DFT (r2SCAN) run on SiO2 on Si(001) under 1.5% biaxial compression, Si dangling bond (backed by three Si, a model of the Pb1 centre) near the interface, in the silicon, 1.0 Å away from interface 1 (remark: one site in one model; one charge is only metastable; the same calculation in HSE06 failed its lab check) finished: +1/0 trap level above the silicon valence band edge = -0.21 eV, 0/-1 trap level above the silicon valence band edge = 0.70 eV
TASK run on vacant O site near the interface of the HfO2/SiO2 stack on the (110) face of Si, 0.6 Å into the amorphous SiO2 from interface 2, the first interface of SiO2 with HfO2, at a site bonded to 2 Hf + 1 Si (remark: one site in one model; not converged with the cell's size; the same calculation in HSE06 missed its lab check) finished: +2/0 trap level above the silicon valence band edge = 0.67 eV
hybrid DFT (HSE06) run on V_Si near the Si3N4/Si(001) interface, in the silicon, 3.8 Å away from interface 1 (remark: one site in one model; a metastable level; the defect moves or rebonds away from this site; includes a wider rearrangement of the stack; this method missed its lab check) finished: +1/0 trap level above the silicon valence band edge = 0.12 eV
hybrid DFT (HSE06) run on interstitial oxygen near the Si4O5N2/Si(001) heterointerface, 5.0 Å into the amorphous Si4O5N2 from interface 2, bonded to 1 N + 1 Si at charge 0, bonded to 2 Si at charge -2 (remark: one site in one model; a metastable level; not converged with the cell's size; its depth differs with its charge; this method missed its lab check) finished: 0/-1 trap level above the silicon valence band edge = 0.71 eV, depth of the (0/-1) transition level below the Si conduction band edge = 0.42 eV, 0/-1 trap level above the valence band edge of amorphous Si4O5N2 = 3.08 eV, Ec − E(0/-1), amorphous Si4O5N2 = 2.93 eV, -1/-2 trap level above the silicon valence band edge = 0.41 eV, depth of the (-1/-2) transition level below the Si conduction band edge = 0.72 eV